Task: estimate the r²SCAN result for TiN (titanium(III) nitride) (#160).
Answer: bulk resistivity × MFP, basal plane 37.54 10⁻¹⁶ Ω m² and ρλ figure of merit for c-axis transport 60.69 10⁻¹⁶ Ω m²

Task: estimate the DFT-LDA result for PbZn4S2Se3 (R3m).
Answer: electron band mass 0.90 m₀

Task: estimate the GGA-PBEsol result for SnHfSi2O8 (C2/m).
Answer: mean long-wavelength refractive index 2.049

Task: estimate the PBEsol+DMFT result for NiCuAl₂ (#156).
Answer: highest long-lived on-site d-electron moment in the paramagnetic (PM) phase 0.081 μ_B, largest instantaneous d-electron local moment 0.955 μ_B and mass enhancement m*/m 1.224

Q: What does HSE give for Ti2ZnAl (P4/mmm)?
A: The ΔHf is -0.30 eV per atom.

Q: What does r2SCAN+D3(BJ)-ATM give for La₂Pd₂PBiO₂ (#99) (at 2.5 GPa)?
A: The electronic density of states near the Fermi level (within about 0.2 eV) is 0.438 states/eV per atom.

Q: What does BLYP give for Mg₂PbGeP₄ (#82)?
A: The ΔHf is -0.33 eV per atom.

Q: What does GLLB-SC give for In₂TeS₄ (#12) (-1.5% biaxial strain in the (001) plane)?
A: The calculated direct band gap is 2.148 eV.

Task: estimate the GFN1-xTB (tight binding) result for Ga₂AlP₂As (#164).
Answer: min. optical phonon freq. at Γ (imag. as negative) 62.12 cm^-1

Q: What does r²SCAN give for Fe₂CoNi₃ (#10)?
A: The average distance from the Ni site to its 12 nearest neighbors is 2.497 Å.

Q: What does r²SCAN give for CdAu₅Ag₂ (#71)?
A: The average bond length from Cd to its 12 closest atoms is 2.925 Å.

Task: estimate the r²SCAN result for Pb₃S₂Se (#164) (remark: doubtful).
Answer: hole effective mass (harmonic mean over directions) 0.143 m₀

Task: estimate the r²SCAN result for LuCoSi (#129).
Answer: min. optical phonon freq. at Γ (imag. as negative) 101.4 cm^-1

Task: estimate the r2SCAN+rVV10 result for TiSn₂SSe₅ (#156) (remark: doubtful: the gap is so narrow that the bands may be inverted).
Answer: electron band mass 0.65 m₀

Task: estimate the r2SCAN+D3(BJ) result for Cs₂LiAlF₆ (#164).
Answer: atomic volume 16.2 Å³/atom

Task: estimate the GGA-PBEsol result for CsRbTl₂Hg₂S₄ (#3).
Answer: atomic volume 33.4 Å³/atom

Task: estimate the GGA-PBEsol result for Ca₂AuCuP₂ (#187) (+1% biaxial strain in the (10-10) plane, other dimensions held) (remark: without LO-TO splitting).
Answer: maximum zone-center phonon frequency (no LO-TO splitting) 294 cm^-1

Task: estimate the r²SCAN result for Mg₂YSi₂ (#123).
Answer: ΔHf -0.43 eV per atom

Q: What does DFT-LDA give for ZrIrGa5 (P4/mmm)?
A: The atomic volume is 16.4 Å³/atom.

Q: What does HISS give for In (indium metal) (#139) (+1.6% uniaxial strain along [110], other dimensions held)?
A: The electronic density of states near the Fermi level (within about 0.2 eV) is 0.361 states/eV per atom and the Fermi-surface average of vF is 18.57 10⁵ m/s.

Task: estimate the r²SCAN result for V₅Ag (#10).
Answer: atomic volume 13.9 Å³/atom

Task: estimate the HSE result for Ba2SrZn2 (P-3m1).
Answer: min. optical phonon freq. at Γ (imag. as negative) 59.66 cm^-1

Task: estimate the HSE result for GaAl3N3P (Cm).
Answer: atomic volume 12.8 Å³/atom

Q: What does r2SCAN+rVV10 give for MoNbRuCu (#10)?
A: The atomic volume is 14.5 Å³/atom.

Task: estimate the PET-MAD-S 1.6 (machine-learned potential) result for Mo2Ru (I4/mmm).
Answer: atomic volume 15.1 Å³/atom

Q: What does HISS give for Cl (elemental chlorine) (#87)?
A: The calculated direct band gap is 5.150 eV.

Q: What does r²SCAN give for RhRu₂Al₃ (#123)?
A: The atomic volume is 13.2 Å³/atom.

Task: estimate the r2SCAN+D3(BJ)-ATM result for LaY2Cd (P4/mmm) (on the lattice of LaY2In).
Answer: electronic density of states near the Fermi level (within about 0.2 eV) 1.276 states/eV per atom and Fermi-surface average of vF 2.699 10⁵ m/s

Task: estimate the OFR2 result for Al₅Ge (#65).
Answer: electronic density of states near the Fermi level (within about 0.2 eV) 0.402 states/eV per atom

Task: estimate the r²SCAN result for OsGaIn (#107).
Answer: ΔHf 0.09 eV per atom

Q: What does HSE03 give for LaZn₄In (#65)?
A: The electronic density of states near the Fermi level (within about 0.2 eV) is 0.250 states/eV per atom.

Task: estimate the HSE result for Ti₃NbAl₄ (#6).
Answer: electronic density of states near the Fermi level (within about 0.2 eV) 0.371 states/eV per atom